Compound	Space group	Case	Functional	Total spin magnetic moment of the cell [Bohr magnetons]	Maximum site-projected spin moment [Bohr magnetons]
LiCuIn2Se4	#82	point defect Ti_In (site 1 of 2), 25% Ti substitution	PBE	0.959	0.664
cadmium gallium oxide spinel	-	point defect Cd_Ga^0, 28-site supercell	PBEsol	0.998	0.135